Calculated properties

With r2SCAN meta-GGA, we obtain for Ti8Ge in I4/mmm a calculated density of 5.015 g cm⁻³, a mean NN distance of 2.836 Å, a cell length a of 8.746 Å, a unit cell dimension c of 3.944 Å and an average Ge-site bond length (12 nearest neighbors) of 2.853 Å.

With PET-MAD-S 1.6 (machine-learned potential), we obtain for YCuGeS3 in P21/m a formation energy per atom of -1.15 eV per atom.

With rSCAN, we obtain for Al11 Cr4 in P-1, triclinic (at 12 GPa) (remark: doubtful: the cells may differ in a second way, such as a distortion that only some of them made, so their differences needn't come from the stated change) a magnetization M of 0.07 Bohr magnetons per atom.

With DFT (PBEsol), we obtain for In1 Ni9 Sn2 in P-6m2, hexagonal a DOS near EF (about ±0.4 eV) of 1.372 states/eV per atom, a spin polarization near the Fermi level of -43.99 % and a largest on-site spin moment of 0.654 μB.

With PET-MAD-S 1.6 (machine-learned potential), we obtain for cubic K₂SnCl₆ in Fm-3m, cubic (-2.25% uniaxial strain along [110]) an elastic strain energy of 1.242 meV atom⁻¹ and a uniaxial stress (tension positive) of -0.708 GPa.

Calculations on Ge1 O8 Pb5 in P-1, triclinic (-1% biaxial strain in the (001) plane) with r2SCAN+rVV10 (remark: doubtful) yield a mh* (harmonic average over directions) of 1.532 mₑ.

With r2SCAN meta-GGA, we obtain for Ir1 Ni2 Pt1 Sc2 in P-1, triclinic a calculated band gap of 0.00 eV.

With HSE06 hybrid DFT, we obtain for Ge1 Hf1 O8 Si2 in Pm, monoclinic a calculated band gap of 3.71 eV.

Calculations on Cd5 Hg1 S5 Se1 in Cm, monoclinic with GLLB-SC yield a conduction-band effective mass of 0.13 mₑ.

Calculations on Cl1 La1 O4 Sb2 in P4/mmm, tetragonal with MACE-MPA-0 (machine-learned potential) yield a softest optical mode frequency at q = 0 (negative if unstable) of -37.29 cm^-1.

With DFT (PBEsol), we obtain for B2 O4 Sr1 in Cccm, orthorhombic (remark: without LO-TO splitting) a maximum zone-center phonon frequency (no LO-TO splitting) of 1228 cm^-1.

Calculations on Ti3Co4Rh in R-3m with PET-OMat-S (machine-learned potential) yield a softest optical mode frequency at q = 0 (negative if unstable) of 114.2 cm^-1.